Relaxed structures from a DFT study of these cases:
- a Se vacancy with added H near the interface of amorphous Al2O3 on monolayer WSe2
- a Se vacancy near the interface of amorphous Al2O3 on monolayer WSe2

They can include metastable forms and reference structures, such as a clean host or a free molecule. Learned potentials proposed many of the starting structures, and made any amorphous part.

A periodic cell (Al64H9O100Se31W16, net moment 1 μB), relaxed in r2SCAN+rVV10:
220
Lattice="13.1978 0 0 0 11.4296 0 0 0 19.3007" pbc="T T T"
Se 10.489 0.665 1.494
Se 12.123 9.197 1.535
Se 0.618 0.651 1.552
Se 3.88 0.656 1.594
Se 7.178 0.665 1.576
Se 2.2 3.512 1.603
Se 5.512 3.52 1.604
Se 8.817 3.532 1.614
Se 0.536 6.345 1.621
Se 3.862 6.352 1.586
Se 7.185 6.374 1.608
Se 2.213 9.211 1.585
Se 5.525 9.234 1.587
Se 8.82 9.272 1.586
Se 12.055 3.539 1.676
Se 10.459 6.39 1.662
W 12.136 11.126 3.138
W 3.872 8.258 3.241
W 2.225 11.127 3.248
W 8.863 11.242 3.217
W 0.549 2.541 3.264
W 10.382 2.471 3.253
W 3.857 2.56 3.267
W 7.176 2.562 3.267
W 2.209 5.412 3.27
W 5.52 5.428 3.269
W 8.814 5.418 3.307
W 12.094 5.424 3.325
W 0.548 8.271 3.253
W 7.178 8.298 3.254
W 10.472 8.329 3.262
W 5.535 11.143 3.263
H 10.065 0.875 4.247
Se 0.515 0.632 4.878
Se 3.867 0.654 4.929
Se 7.214 0.672 4.929
Se 12.052 3.428 4.933
Se 2.195 3.504 4.935
Se 5.513 3.515 4.933
Se 3.863 6.365 4.927
Se 7.164 6.398 4.941
Se 2.223 9.207 4.897
Se 5.508 9.226 4.909
Se 8.838 9.325 4.887
Se 12.097 9.317 4.903
Se 8.812 3.47 4.966
Se 0.562 6.37 4.951
Se 10.454 6.427 4.957
H 1.48 8.126 7.102
H 1.753 11.209 7.105
H 9.568 6.299 7.431
O 12.341 0.66 7.677
H 7.48 8.58 7.716
O 6.997 9.423 7.781
O 9.741 10.353 7.765
O 1.513 10.586 7.804
O 1.423 2.256 7.896
O 9.477 5.49 7.941
O 1.365 7.709 7.969
Al 10.65 0.473 8.132
O 6.896 6.198 8.144
O 4.251 7.567 8.094
O 9.125 1.216 8.208
O 6.646 0.528 8.312
O 7.087 3.459 8.313
O 12.052 6.076 8.339
O 12.17 9.039 8.327
O 4.305 1.992 8.389
Al 12.993 2.236 8.444
O 11.682 3.304 8.368
Al 8.055 10.948 8.358
O 4.414 4.796 8.518
Al 5.348 8.995 8.473
O 4.251 10.363 8.594
Al 13.032 10.634 8.58
Al 5.392 3.355 8.691
Al 12.906 7.457 8.702
Al 10.94 4.81 8.838
Al 7.962 5.024 8.817
Al 5.386 6.367 8.885
Al 5.079 0.474 8.978
Al 2.76 7.391 9.02
Al 10.598 9.489 9.034
Al 2.632 2.065 9.064
Al 8.266 2.399 9.104
Al 2.478 10.336 9.363
O 9.328 3.76 9.54
O 11.382 11.076 9.66
O 2.318 5.908 9.833
O 5.95 8.081 9.819
O 9.781 8.255 9.869
O 2.728 0.535 10.011
O 0.751 10.146 10.02
O 8.38 10.538 10.098
O 13.179 1.778 10.216
Al 3.616 4.673 10.177
O 2.916 8.726 10.204
O 2.486 3.245 10.409
O 5.298 3.436 10.522
O 0.14 7.48 10.458
O 7.749 1.794 10.646
O 4.929 5.975 10.643
O 5.121 0.673 10.722
O 7.611 5.079 10.663
O 10.658 5.555 10.652
Al 1.024 6.028 11.105
Al 8.542 9.012 11.112
Al 11.98 0.771 11.151
O 0.08 4.502 11.249
Al 9.244 4.482 11.241
Al 10.712 7.302 11.275
Al 8.571 0.332 11.445
Al 0.004 9.255 11.371
Al 0.926 2.843 11.49
Al 5.767 7.71 11.495
O 10.259 0.973 11.649
Al 6.155 1.86 11.55
Al 6.035 4.796 11.585
Al 3.543 0.647 11.657
O 11.476 8.905 11.695
O 9.1 7.507 11.975
Al 3.013 8.708 11.995
O 6.916 8.976 12.021
O 10.46 3.517 12.155
Al 11.745 4.768 12.165
O 12.657 10.876 12.242
O 3.629 10.398 12.397
O 1.898 1.047 12.539
O 2.047 6.256 12.467
O 1.331 8.91 12.542
O 9.092 10.138 12.48
O 7.076 0.476 12.559
O 12.582 1.891 12.637
O 6.624 3.338 12.645
O 6.461 6.405 12.639
O 11.7 6.523 12.644
O 4.402 7.839 12.636
O 4.339 1.932 12.79
O 4.537 4.816 13.023
O 1.823 3.505 13.051
O 8.768 5.153 13.122
Al 10.852 10.049 13.064
Al 10.61 1.968 13.217
Al 8.124 6.791 13.159
Al 0.346 0.549 13.47
Al 7.39 9.702 13.604
Al 2.664 5.162 13.701
O 8.756 2.246 13.773
O 12.249 4.334 13.818
Al 5.028 6.521 13.808
Al 2.77 2.007 13.885
Al 5.227 3.263 13.915
Al 7.98 3.816 13.9
O 10.834 0.128 14.046
Al 7.535 1.046 14.144
Al 3.981 10.424 14.128
Al 11.843 7.119 14.277
Al 1.212 9.021 14.283
Al 0.516 3.605 14.361
O 7.921 8.081 14.351
O 11.007 8.739 14.366
O 5.612 10.005 14.62
O 0.527 10.599 14.703
O 0.978 1.916 14.845
O 3.594 6.246 14.832
O 2.911 9.15 14.842
O 7.961 10.917 14.792
O 3.369 0.507 14.859
O 6.171 1.86 14.931
O 3.693 3.25 14.949
O 6.582 4.364 14.862
O 0.248 7.694 14.939
O 11.017 2.371 14.972
O 1.44 4.963 15.026
Al 11.246 4.112 15.315
O 11.132 5.997 15.458
O 5.875 7.011 15.457
Al 10.677 0.704 15.731
O 9.435 4.228 15.903
Al 7.599 7.691 16.092
Al 10.602 8.999 16.111
O 12.838 3.664 16.237
Al 4.428 6.485 16.346
O 8.993 1.256 16.405
Al 5.804 10.199 16.4
O 12.286 0.58 16.536
O 9.45 7.759 16.521
O 9.967 10.531 16.539
Al 0.235 10.63 16.533
Al 8.276 10.964 16.545
Al 3.257 0.574 16.633
Al 0.328 1.909 16.641
Al 6.66 4.754 16.566
Al 6.121 1.82 16.706
Al 3.66 3.538 16.71
Al 0.924 4.874 16.702
Al 9.693 5.986 16.655
Al 3.066 9.015 16.662
Al 0.224 7.864 16.765
O 7.22 9.271 16.827
O 7.808 6.033 16.881
O 12.191 9.129 16.876
Al 9.011 2.876 17.012
O 4.885 4.849 16.993
O 1.381 9.227 17.004
O 4.107 10.439 16.962
O 6.632 0.205 17.083
O 1.553 0.554 17.064
O 4.37 1.928 17.16
O 7.195 3.159 17.262
O 2.067 3.693 17.344
O 3.773 7.655 17.366
O 0.407 6.325 17.463
O 10.552 5.514 18.116
O 10.298 2.911 18.197
H 11.454 5.852 18.187
O 12.881 2.217 18.391
H 11.887 2.424 18.36
H 10.49 3.871 18.366
H 0.109 2.903 18.923

A periodic cell (Al64H9O100Se31W16, charge -1, net moment 2 μB), relaxed in r2SCAN+rVV10:
220
Lattice="13.1978 0 0 0 11.4296 0 0 0 19.3007" pbc="T T T"
Se 7.6 0.843 1.538
Se 10.895 0.836 1.451
Se 5.948 9.403 1.546
Se 9.253 9.394 1.525
Se 12.55 9.403 1.545
Se 1.017 0.833 1.565
Se 4.297 0.836 1.571
Se 2.644 3.689 1.587
Se 5.953 3.683 1.588
Se 9.238 3.704 1.599
Se 12.533 3.736 1.638
Se 0.985 6.543 1.616
Se 4.301 6.522 1.564
Se 7.62 6.525 1.575
Se 10.907 6.552 1.629
Se 2.635 9.402 1.563
W 7.613 2.724 3.248
W 10.881 2.666 3.202
W 5.958 5.593 3.245
W 4.296 8.437 3.208
W 0.986 8.474 3.244
W 7.608 8.453 3.207
W 10.897 8.481 3.233
W 2.649 11.306 3.234
W 5.963 11.313 3.217
W 9.296 11.327 3.154
W 12.499 11.339 3.165
W 0.996 2.731 3.254
W 4.295 2.736 3.251
W 2.661 5.587 3.256
W 9.256 5.584 3.274
W 12.535 5.601 3.302
H 10.882 0.831 4.068
Se 0.935 0.817 4.877
Se 4.311 0.821 4.903
Se 7.672 0.805 4.881
Se 9.281 3.616 4.926
Se 12.502 3.614 4.924
Se 2.643 3.678 4.927
Se 5.957 3.681 4.912
Se 4.314 6.548 4.902
Se 1.008 6.56 4.915
Se 7.604 6.565 4.909
Se 10.885 6.586 4.938
Se 2.664 9.397 4.888
Se 5.941 9.399 4.854
Se 9.258 9.46 4.859
Se 12.507 9.492 4.893
H 1.316 7.42 7.024
H 1.663 11.043 7.017
H 9.461 6.225 7.374
O 12.255 0.609 7.666
H 7.388 8.562 7.719
O 6.9 9.398 7.821
O 9.637 10.329 7.789
O 1.419 10.539 7.805
O 1.317 2.287 7.92
O 9.372 5.452 7.937
O 1.238 7.608 7.981
Al 10.56 0.451 8.13
O 6.78 6.156 8.142
O 4.136 7.527 8.117
O 9.03 1.183 8.242
O 6.552 0.519 8.332
O 6.975 3.426 8.33
O 12.05 8.978 8.346
O 4.197 1.958 8.405
Al 12.887 2.194 8.439
O 11.539 3.22 8.375
O 11.962 5.994 8.376
Al 7.957 10.929 8.366
O 4.299 4.758 8.539
Al 5.246 8.953 8.487
Al 12.936 10.57 8.548
O 4.159 10.328 8.61
Al 5.282 3.321 8.699
Al 12.785 7.397 8.724
Al 10.819 4.744 8.838
Al 7.854 4.991 8.813
Al 5.274 6.325 8.891
Al 4.981 0.444 8.985
Al 2.64 7.341 9.036
Al 10.489 9.462 9.05
Al 2.522 2.034 9.074
Al 8.149 2.36 9.116
Al 2.374 10.301 9.351
O 9.211 3.73 9.547
O 11.284 11.044 9.661
O 5.848 8.036 9.829
O 2.231 5.866 9.884
O 9.665 8.228 9.882
O 2.616 0.497 10.015
O 0.641 10.103 10.008
O 8.259 10.508 10.112
O 13.071 1.746 10.222
Al 3.522 4.624 10.209
O 2.796 8.69 10.203
O 2.386 3.199 10.438
O 5.187 3.402 10.536
O 0.032 7.442 10.475
O 5.013 0.642 10.732
O 7.641 1.768 10.668
O 7.5 5.05 10.669
O 10.537 5.516 10.665
O 4.835 5.937 10.659
Al 11.873 0.727 11.144
Al 0.912 5.987 11.126
Al 8.415 8.976 11.114
Al 9.124 4.443 11.253
O 13.161 4.463 11.259
Al 10.588 7.265 11.284
Al 13.091 9.222 11.367
Al 8.456 0.297 11.455
Al 0.813 2.805 11.493
Al 5.645 7.653 11.499
Al 6.046 1.827 11.57
Al 5.937 4.754 11.6
Al 3.431 0.614 11.66
O 10.15 0.927 11.651
O 11.364 8.864 11.706
O 8.975 7.472 11.981
Al 2.899 8.684 11.992
O 6.788 8.931 12.027
O 10.344 3.477 12.161
Al 11.625 4.73 12.168
O 12.553 10.838 12.238
O 3.518 10.363 12.403
O 1.786 1.002 12.549
O 1.901 6.214 12.509
O 1.219 8.874 12.544
O 8.97 10.094 12.487
O 6.96 0.434 12.573
O 12.465 1.848 12.647
O 4.275 7.795 12.635
O 6.513 3.305 12.665
O 6.338 6.361 12.658
O 11.571 6.482 12.656
O 4.223 1.893 12.801
O 4.409 4.776 13.031
O 1.699 3.46 13.063
O 8.651 5.118 13.13
Al 10.727 9.999 13.07
Al 10.495 1.922 13.213
Al 8.001 6.753 13.164
Al 0.232 0.503 13.474
Al 7.26 9.661 13.606
Al 2.535 5.112 13.72
O 8.64 2.204 13.763
O 12.128 4.295 13.825
Al 4.895 6.478 13.814
Al 2.654 1.965 13.893
Al 5.117 3.227 13.924
O 10.713 0.077 14.047
Al 7.904 3.791 13.969
Al 3.855 10.381 14.136
Al 7.427 1.005 14.159
Al 11.711 7.069 14.291
Al 1.088 8.966 14.286
Al 0.39 3.553 14.371
O 7.789 8.039 14.355
O 10.874 8.689 14.376
O 5.483 9.959 14.628
O 0.404 10.546 14.703
O 3.462 6.204 14.841
O 2.786 9.106 14.85
O 7.834 10.863 14.796
O 3.249 0.464 14.868
O 6.056 1.816 14.94
O 0.86 1.868 14.854
O 6.452 4.325 14.876
O 0.117 7.643 14.947
O 10.887 2.324 14.97
O 3.576 3.208 14.955
O 1.317 4.903 15.049
Al 11.117 4.06 15.314
O 10.988 5.94 15.467
O 5.736 6.977 15.463
Al 10.553 0.658 15.73
O 9.249 4.172 15.827
Al 7.458 7.648 16.092
Al 10.469 8.955 16.122
O 12.699 3.611 16.241
O 8.843 1.206 16.363
Al 4.293 6.441 16.355
Al 5.674 10.15 16.41
O 12.165 0.532 16.52
O 9.313 7.713 16.519
O 9.84 10.491 16.548
Al 0.108 10.58 16.535
Al 8.144 10.912 16.549
Al 3.131 0.523 16.643
Al 6.516 4.705 16.582
Al 9.535 5.94 16.642
Al 5.991 1.769 16.714
Al 0.218 1.862 16.658
Al 3.522 3.482 16.717
Al 0.784 4.81 16.721
Al 2.934 8.969 16.673
Al 0.095 7.811 16.777
O 7.091 9.225 16.831
O 7.663 5.988 16.873
O 12.059 9.075 16.879
Al 8.865 2.822 16.974
O 4.741 4.802 17.002
O 1.249 9.175 17.007
O 3.979 10.39 16.969
O 6.503 0.155 17.089
O 1.429 0.491 17.063
O 4.241 1.878 17.163
O 7.063 3.111 17.263
O 1.915 3.594 17.334
O 3.638 7.608 17.374
O 0.284 6.271 17.468
O 10.197 2.835 18.095
O 10.333 5.43 18.115
H 11.749 2.306 18.334
H 10.367 3.786 18.321
H 11.201 5.813 18.282
O 12.744 2.123 18.389
H 13.116 2.808 18.97

A periodic cell (Al64H9O100Se31W16, net moment 1 μB), relaxed in r2SCAN+rVV10:
220
Lattice="13.1978 0 0 0 11.4296 0 0 0 19.3007" pbc="T T T"
Se 1.07 0.962 1.514
Se 4.33 0.964 1.548
Se 7.635 0.971 1.528
Se 10.936 0.954 1.475
Se 4.323 6.651 1.544
Se 2.666 9.522 1.534
Se 5.979 9.536 1.532
Se 12.579 9.501 1.493
Se 9.276 9.573 1.542
Se 2.656 3.812 1.566
Se 5.967 3.823 1.565
Se 9.268 3.839 1.593
Se 12.516 3.838 1.633
Se 1.002 6.65 1.587
Se 7.647 6.671 1.565
Se 10.918 6.686 1.613
W 12.593 11.425 3.103
W 2.678 0.002 3.205
W 5.987 0.018 3.207
W 9.308 0.11 3.181
W 1.005 2.842 3.232
W 10.837 2.769 3.22
W 4.312 2.862 3.228
W 7.625 2.861 3.23
W 2.678 5.709 3.232
W 5.98 5.73 3.228
W 1.01 8.588 3.21
W 4.322 8.568 3.188
W 7.63 8.598 3.203
W 10.929 8.622 3.218
W 9.274 5.723 3.272
W 12.545 5.725 3.282
H 10.497 1.182 4.219
Se 5.96 9.536 4.847
Se 9.288 9.619 4.836
Se 0.965 0.93 4.852
Se 4.324 0.951 4.883
Se 7.653 0.969 4.891
Se 12.505 3.731 4.897
Se 2.652 3.799 4.903
Se 5.965 3.819 4.895
Se 9.264 3.766 4.929
Se 1.027 6.681 4.887
Se 4.329 6.677 4.881
Se 7.618 6.707 4.903
Se 10.911 6.725 4.929
Se 2.684 9.52 4.861
Se 12.55 9.615 4.863
H 1.326 7.459 7.035
H 1.644 11.108 7.078
H 9.456 6.242 7.437
O 12.233 0.573 7.663
H 7.369 8.468 7.786
O 6.892 9.317 7.821
O 9.622 10.276 7.797
O 1.402 10.517 7.803
O 1.31 2.219 7.908
O 9.368 5.426 7.936
O 1.24 7.597 7.997
Al 10.543 0.399 8.142
O 6.774 6.115 8.133
O 4.131 7.481 8.122
O 9.015 1.138 8.232
O 6.527 0.434 8.293
O 11.55 3.208 8.349
O 6.975 3.379 8.324
O 12.043 8.946 8.335
O 4.191 1.912 8.399
Al 12.878 2.156 8.439
O 11.952 5.977 8.351
Al 7.94 10.863 8.377
O 4.298 4.71 8.535
Al 5.233 8.907 8.504
O 4.139 10.278 8.604
Al 12.922 10.539 8.559
Al 5.28 3.272 8.706
Al 12.783 7.369 8.729
Al 10.824 4.721 8.835
Al 7.849 4.952 8.812
Al 5.271 6.279 8.895
Al 4.967 0.392 8.978
Al 2.639 7.301 9.05
Al 2.515 1.987 9.073
Al 8.161 2.327 9.117
Al 10.484 9.414 9.059
Al 2.36 10.255 9.356
O 9.217 3.695 9.54
O 11.275 11.002 9.664
O 5.843 7.987 9.838
O 2.218 5.82 9.878
O 9.656 8.18 9.885
O 2.607 0.452 10.015
O 0.631 10.055 10.009
O 8.249 10.46 10.118
O 13.058 1.706 10.218
Al 3.509 4.581 10.202
O 2.793 8.648 10.214
O 2.376 3.156 10.431
O 5.183 3.353 10.535
O 0.023 7.399 10.479
O 5.005 0.593 10.724
O 7.631 1.719 10.653
O 7.496 5.004 10.664
O 10.542 5.481 10.66
O 4.821 5.889 10.657
Al 0.907 5.946 11.129
Al 8.413 8.932 11.126
Al 11.865 0.691 11.152
Al 9.127 4.411 11.248
O 13.157 4.422 11.261
Al 10.587 7.225 11.291
Al 13.085 9.181 11.375
Al 8.45 0.255 11.457
Al 0.806 2.762 11.497
Al 5.644 7.618 11.512
Al 6.036 1.78 11.56
Al 5.926 4.715 11.595
Al 3.424 0.567 11.66
O 10.141 0.891 11.653
O 11.357 8.827 11.704
O 8.974 7.427 11.989
Al 2.894 8.636 12.004
O 6.787 8.891 12.039
O 10.339 3.438 12.158
Al 11.624 4.689 12.175
O 12.546 10.799 12.241
O 3.514 10.319 12.407
O 1.778 0.964 12.548
O 1.905 6.179 12.505
O 8.968 10.056 12.494
O 6.953 0.401 12.568
O 12.461 1.811 12.644
O 4.275 7.752 12.646
O 1.212 8.835 12.551
O 6.504 3.26 12.655
O 6.339 6.318 12.657
O 11.569 6.442 12.661
O 4.218 1.85 12.797
O 4.408 4.733 13.033
O 1.697 3.422 13.064
O 8.648 5.072 13.129
Al 10.725 9.962 13.075
Al 10.49 1.887 13.22
Al 8.001 6.709 13.174
Al 0.225 0.465 13.477
Al 7.26 9.615 13.62
Al 2.535 5.076 13.721
O 8.634 2.165 13.777
O 12.124 4.255 13.831
Al 4.899 6.433 13.821
Al 2.647 1.924 13.892
Al 5.103 3.182 13.923
Al 7.863 3.737 13.916
O 10.714 0.043 14.05
Al 3.855 10.342 14.139
Al 7.415 0.965 14.154
Al 11.717 7.031 14.296
Al 1.087 8.932 14.292
Al 0.389 3.517 14.372
O 7.793 7.996 14.366
O 10.879 8.652 14.379
O 5.484 9.92 14.634
O 0.4 10.51 14.711
O 3.466 6.161 14.847
O 7.832 10.832 14.801
O 3.244 0.425 14.869
O 0.851 1.829 14.856
O 6.047 1.777 14.938
O 6.455 4.283 14.871
O 2.785 9.068 14.855
O 10.889 2.287 14.977
O 3.568 3.167 14.957
O 1.315 4.87 15.048
O 0.122 7.607 14.954
Al 11.118 4.027 15.323
O 11.007 5.912 15.485
O 5.745 6.926 15.472
Al 10.552 0.618 15.734
O 9.297 4.148 15.894
Al 7.467 7.606 16.106
Al 10.472 8.913 16.124
O 12.703 3.576 16.251
O 8.86 1.169 16.396
Al 4.297 6.401 16.361
Al 5.675 10.115 16.415
O 12.158 0.491 16.539
O 9.318 7.674 16.534
O 9.839 10.447 16.547
Al 0.106 10.54 16.54
Al 3.127 0.489 16.642
Al 6.526 4.671 16.576
Al 8.147 10.878 16.552
Al 5.99 1.735 16.712
Al 0.202 1.821 16.655
Al 3.524 3.45 16.719
Al 0.789 4.781 16.721
Al 9.557 5.902 16.671
Al 2.936 8.931 16.675
Al 0.095 7.774 16.781
O 7.092 9.187 16.839
O 7.674 5.948 16.896
O 12.06 9.038 16.889
Al 8.875 2.79 16.997
O 4.75 4.763 17.005
O 1.251 9.138 17.019
O 3.978 10.356 16.975
O 6.505 0.122 17.096
O 1.423 0.463 17.073
O 4.239 1.843 17.166
O 7.066 3.075 17.265
O 1.928 3.587 17.355
O 3.642 7.571 17.38
O 0.275 6.234 17.482
O 10.175 2.824 18.165
O 10.384 5.435 18.155
H 11.289 5.765 18.22
H 11.73 2.311 18.334
H 10.361 3.785 18.342
O 12.726 2.118 18.398
H 13.109 2.843 18.916

A periodic cell (Al64H9O100Se31W16, charge +1), relaxed in r2SCAN+rVV10:
220
Lattice="13.1978 0 0 0 11.4296 0 0 0 19.3007" pbc="T T T"
Se 10.227 0.836 1.44
Se 8.562 9.421 1.54
Se 0.325 0.777 1.589
Se 3.615 0.809 1.591
Se 6.93 0.811 1.551
Se 1.955 3.669 1.592
Se 5.272 3.669 1.589
Se 8.592 3.69 1.573
Se 11.833 3.709 1.618
Se 0.29 6.533 1.599
Se 3.612 6.513 1.569
Se 6.928 6.53 1.579
Se 10.21 6.559 1.616
Se 1.961 9.382 1.585
Se 5.269 9.392 1.571
Se 11.873 9.423 1.553
W 10.209 2.647 3.199
W 0.287 2.705 3.248
W 6.958 2.708 3.234
W 5.274 5.582 3.247
W 3.623 8.417 3.233
W 6.929 8.452 3.232
W 10.216 8.499 3.232
W 5.287 11.297 3.248
W 8.638 11.345 3.169
W 11.797 11.339 3.19
W 3.614 2.714 3.258
W 1.956 5.579 3.251
W 8.571 5.583 3.27
W 11.846 5.591 3.289
W 0.294 8.448 3.252
W 1.97 11.283 3.264
H 10.208 0.821 4.123
Se 0.258 0.81 4.883
Se 3.63 0.816 4.928
Se 7.001 0.816 4.888
Se 8.605 3.62 4.91
Se 11.817 3.614 4.917
Se 1.946 3.667 4.919
Se 5.292 3.663 4.907
Se 0.305 6.534 4.93
Se 3.617 6.516 4.912
Se 6.92 6.548 4.917
Se 10.204 6.592 4.923
Se 1.975 9.359 4.899
Se 5.27 9.383 4.901
Se 8.588 9.468 4.867
Se 11.828 9.474 4.899
H 1.526 8.194 7.149
H 1.775 11.333 7.241
H 9.624 6.279 7.47
O 12.374 0.617 7.694
H 7.509 8.48 7.764
O 7.04 9.335 7.773
O 9.786 10.289 7.765
O 1.554 10.584 7.814
O 1.481 2.15 7.884
O 9.537 5.441 7.931
O 1.427 7.686 7.968
O 6.957 6.149 8.136
O 4.311 7.515 8.092
Al 10.689 0.409 8.152
O 9.168 1.163 8.197
O 6.681 0.434 8.277
O 11.772 3.292 8.341
O 7.148 3.404 8.309
O 12.099 6.058 8.316
O 12.23 9.002 8.313
O 4.364 1.94 8.387
Al 8.097 10.873 8.364
Al 13.049 2.188 8.45
O 4.477 4.744 8.513
Al 5.392 8.946 8.489
O 4.288 10.309 8.597
Al 13.077 10.599 8.609
Al 5.453 3.302 8.701
Al 12.966 7.424 8.706
Al 11.009 4.78 8.836
Al 8.022 4.975 8.815
Al 5.448 6.318 8.889
Al 5.129 0.416 8.977
Al 2.819 7.347 9.022
Al 10.654 9.428 9.033
Al 2.692 2.011 9.067
Al 8.338 2.357 9.108
Al 2.524 10.289 9.381
O 9.4 3.713 9.537
O 11.427 11.018 9.67
O 2.364 5.86 9.815
O 6.005 8.027 9.827
O 9.838 8.2 9.872
O 2.78 0.488 10.021
O 0.8 10.091 10.034
O 8.432 10.484 10.101
O 0.03 1.73 10.216
Al 3.665 4.629 10.168
O 2.969 8.674 10.213
O 2.534 3.202 10.396
O 5.355 3.381 10.523
O 0.188 7.432 10.462
O 7.8 1.736 10.634
O 10.724 5.513 10.649
O 4.978 5.92 10.641
O 5.178 0.617 10.72
O 7.67 5.025 10.657
Al 1.082 5.983 11.102
Al 8.604 8.963 11.124
Al 12.033 0.728 11.165
Al 9.308 4.442 11.241
O 0.139 4.458 11.252
Al 10.774 7.257 11.284
Al 8.626 0.283 11.447
Al 0.057 9.207 11.388
Al 6.207 1.81 11.547
Al 0.981 2.796 11.495
Al 5.829 7.671 11.507
Al 6.088 4.749 11.582
Al 3.601 0.593 11.664
O 10.312 0.932 11.654
O 11.529 8.861 11.702
O 9.161 7.46 11.983
Al 3.065 8.644 12.007
O 6.978 8.933 12.03
O 10.519 3.474 12.156
Al 11.805 4.724 12.17
O 12.71 10.832 12.254
O 3.682 10.344 12.402
O 1.954 1.003 12.544
O 2.122 6.221 12.452
O 9.152 10.097 12.486
O 7.132 0.435 12.559
O 12.641 1.85 12.638
O 6.679 3.29 12.64
O 6.524 6.357 12.637
O 4.466 7.792 12.647
O 1.384 8.863 12.555
O 11.759 6.479 12.652
O 4.398 1.883 12.79
O 1.884 3.464 13.049
O 4.599 4.77 13.026
O 8.829 5.106 13.121
Al 10.911 10.01 13.074
Al 10.665 1.928 13.227
Al 8.185 6.746 13.167
Al 0.403 0.509 13.478
Al 7.451 9.657 13.616
Al 2.73 5.126 13.694
O 8.813 2.206 13.786
O 12.308 4.293 13.821
Al 5.097 6.472 13.815
Al 2.829 1.963 13.887
Al 5.282 3.216 13.916
Al 8.025 3.769 13.878
O 10.894 0.091 14.056
Al 7.588 1.004 14.143
Al 4.04 10.379 14.131
Al 11.906 7.08 14.284
Al 1.27 8.987 14.295
Al 0.579 3.568 14.359
O 7.984 8.037 14.361
O 11.071 8.701 14.376
O 5.672 9.963 14.626
O 0.584 10.565 14.718
O 3.658 6.205 14.835
O 8.021 10.881 14.799
O 3.425 0.463 14.863
O 6.226 1.819 14.932
O 1.034 1.879 14.85
O 6.645 4.323 14.859
O 2.97 9.11 14.851
O 11.079 2.333 14.982
O 3.751 3.205 14.951
O 1.502 4.93 15.017
O 0.31 7.658 14.951
Al 11.309 4.077 15.319
O 11.205 5.964 15.475
O 5.945 6.957 15.467
Al 10.739 0.668 15.742
O 9.523 4.199 15.942
Al 7.666 7.65 16.104
Al 10.666 8.961 16.12
O 12.904 3.636 16.238
O 9.066 1.221 16.434
Al 4.489 6.446 16.351
Al 5.865 10.163 16.406
O 9.514 7.723 16.538
O 10.029 10.492 16.547
Al 0.295 10.596 16.546
Al 3.314 0.538 16.636
O 12.343 0.549 16.565
Al 0.382 1.879 16.642
Al 6.722 4.724 16.561
Al 8.339 10.93 16.55
Al 6.18 1.784 16.706
Al 3.722 3.502 16.71
Al 0.993 4.848 16.693
Al 9.769 5.952 16.678
Al 3.128 8.977 16.667
Al 0.286 7.829 16.772
O 7.28 9.232 16.837
O 7.877 5.993 16.902
O 12.252 9.093 16.894
Al 9.067 2.846 17.027
O 4.947 4.811 16.997
O 1.443 9.194 17.019
O 4.168 10.404 16.972
O 6.695 0.17 17.091
O 1.61 0.53 17.082
O 4.428 1.89 17.166
O 7.251 3.125 17.264
O 2.133 3.674 17.354
O 3.837 7.618 17.374
O 0.473 6.289 17.476
O 10.644 5.516 18.153
H 11.566 5.811 18.155
O 10.321 2.912 18.253
O 12.93 2.255 18.399
H 11.936 2.458 18.357
H 10.52 3.878 18.385
H 0.169 2.99 18.851
